Q: What does r²SCAN+rVV10 give for Rb2ZnS2 [Ibam]?
A: The magnetic moment per atom is 0.0 μB/atom.

Q: What does r²SCAN+rVV10 give for Li2 Ni1 P2 [Cmcm]?
A: The magnetic moment per atom is 0.0 μB/atom.

Task: estimate the r²SCAN result for O4 Rh1 V1 [Cmmm].
Answer: magnetic moment per atom 0.0 μB/atom

Task: estimate the GGA-PBEsol result for CaPd2B2C [I4/mmm].
Answer: magnetic moment per atom 0.0 μB/atom

Task: estimate the r²SCAN result for Na4 O12 Ti4 Zr1 [P3̄].
Answer: magnetic moment per atom 0.0 μB/atom

Task: estimate the BEEF-vdW result for Al2 Ba1 [Fd3̄m].
Answer: magnetic moment per atom 0.0 μB/atom

Q: What does r²SCAN+rVV10 give for Cs2 S2 [P6₃/mmc]?
A: The magnetic moment per atom is 0.0 μB/atom.

Q: What does r²SCAN give for Al2 La3 Y3 [P6̄m2] (remark: the magnetic order is undecided)?
A: The magnetic moment per atom is 0.0 μB/atom.

Q: What does r²SCAN give for S2 Ti1 Tl1 [P3̄m1]?
A: The magnetic moment per atom is 0.0 μB/atom.

Q: What does r²SCAN+rVV10 give for C2 N2 O5 Zr2 [P1̄]?
A: The magnetic moment per atom is 0.0 μB/atom.

Task: estimate the r²SCAN result for Ba1 Cu1 Si1 [P2₁3].
Answer: magnetic moment per atom 0.0 μB/atom

Task: estimate the r²SCAN result for Cs1 Ga1 Si1 Te4 [I4̄].
Answer: magnetic moment per atom 0.0 μB/atom

Task: estimate the r²SCAN result for NaSbS2 [Cc].
Answer: magnetic moment per atom 0.0 μB/atom

Task: estimate the r²SCAN result for TbCrSe3 [Pnma] (remark: 4f moments left out; the magnetic order is undecided).
Answer: magnetic moment per atom 0.0 μB/atom

Task: estimate the r²SCAN result for Ca4 Ge4 Tl3 [C2/m].
Answer: magnetic moment per atom 0.0 μB/atom

Q: What does r²SCAN give for K2 Nb1 O6 Sb1 [Fm3̄m]?
A: The magnetic moment per atom is 0.0 μB/atom.